| Crystal | System | Theory | Remark | ¹¹⁵In nuclear quadrupole coupling constant (C_Q) [MHz] | Quadrupole asymmetry parameter η |
|---|---|---|---|---|---|
| a-InGaZnO4 (cooling rate 3 K/ps) | In atom (bonded to 5 O; to 6 O without the defect; 3.53 Å from the defect) at interstitial H (charge +1; as a hydroxyl; nearest metals Zn at 2.5 Å, In at 2.6 Å, Ga at 2.9 Å, Zn at 2.9 Å and Zn at 3.1 Å) | DFT-r2SCAN | such values missed their lab check, which had only other elements; a learned potential made the glass; includes a lasting rearrangement of the glass | 346 | 0.22 |